Calculated properties

## indium monoantimonide, tellurium-for-antimony substitution, in the growth environment that most promotes this defect
r2SCAN+rVV10 with HSE06 band edges results
remark: further charges may be stable
formation energy (charge +1, Fermi level at VBM): -0.16 eV
formation energy (charge 0, Fermi level at VBM): 0.20 eV

## Bi8Te3(0001) slab in R-3m, Te termination above Bi
r2SCAN+rVV10 results
WF: 4.52 eV

## monoclinic gallium sesquioxide, sulfur-for-oxygen substitution next to a titanium-for-gallium substitution
HSE06 results
remark: shallow levels aren't counted
min. stable charge state: 0 e

## baddeleyite-type hafnium(IV) oxide, lithium interstitial
HSE06 results
total magnetic moment in charge state +1: 0 μ_B

## MnF5(021) slab in Pnma, a half-occupied layer of F termination above F, 2 F, Mn, 2 F, a half-occupied layer of F and F
r2SCAN+rVV10 results
remark: The electron affinity lies outside the usual range, so it may be wrong
calculated Eg(surface): 0.34 eV

## Heusler Ni2TiGa, neutral titanium vacancy, Ti-rich conditions
r²SCAN results
formation energy of the unrelaxed defect: 2.68 eV
change in net magnetic moment: 0.0 μ_B

## Sm2Ti2O5S2 in I4/mmm, Tm on Sm's site, in the growth that favours it most
r2SCAN with HSE06 band edges results
formation energy (charge +1, Fermi level at VBM): -0.05 eV
formation energy (charge 0, Fermi level at VBM): 0.05 eV

## gallium mononitride, carbon-for-nitrogen substitution next to an oxygen-for-nitrogen substitution
HSE06 results
binding energy of the complex for EF = Ev + Eg/2 (energy cost of separating the pair): 0.52 eV
binding energy of the complex for n-type limit, EF = Ec (energy cost of separating the pair): 0.52 eV
binding energy of the complex for neutral pair from neutral constituents (energy cost of separating the pair): 2.93 eV

## alpha-aluminum(III) oxide in R-3c, carbon-for-aluminum substitution next to an oxygen self-interstitial
HSE06 results
(+2/+1) thermodynamic transition level above the valence band edge: 1.57 eV
(+2/+1) thermodynamic transition level below the conduction band edge: 6.54 eV
(+1/-1) thermodynamic transition level above the valence band edge: 2.98 eV
(+1/-1) thermodynamic transition level below the conduction band edge: 5.12 eV
(-1/-3) thermodynamic transition level above the valence band edge: 5.44 eV
(-1/-3) thermodynamic transition level below the conduction band edge: 2.66 eV

## CuBO2 in I-42d, Cl on O's site, in the growth that favours it most
r2SCAN with HSE06 band edges results
formation energy with the Fermi level at midgap: 3.63 eV

## CrTa2Se6(20-1) slab in C2/m, 3 Se termination above CrTa2
r2SCAN+rVV10 results
WF: 4.99 eV

## LiBa2Cu3O6(001) slab in Fmmm, 2 Ba termination above 2 O, from the bulk band edges
r²SCAN results
remark: The ionisation energy lies outside the usual range, so it may be wrong
conduction band minimum below the vacuum level: 1.17 eV

## C16H10Cl4O6Zn in P-1, fluorine-for-oxygen substitution, Wyck. 2i, x/a = 0.03, y/b = 0.97, z/c = 0.68
r2SCAN+rVV10 with HSE06 band edges results
remark: further charges may be stable
(+1/-1) thermodynamic transition level above the valence band edge: 1.56 eV
(+1/-1) thermodynamic transition level below the conduction band edge: 2.72 eV

## MgCdSn2As4 in I-4, lithium-for-cadmium substitution, in the growth environment that most promotes this defect
r2SCAN+rVV10 with HSE06 band edges results
formation energy (charge 0, Fermi level at VBM): 0.95 eV
formation energy (charge -1, Fermi level at VBM): 0.97 eV

## K3(CO3)F in R-3c, F vacancy
r2SCAN with HSE06 band edges results
emission bandwidth at room temperature for hole capture by a center of charge 0: 0.58 eV

## BN, Pd migration by the interstitial mechanism, zinc-blende, charge 0
HSE06 results
remark: this method missed its lab check
activation energy for 3D migration: 2.32 eV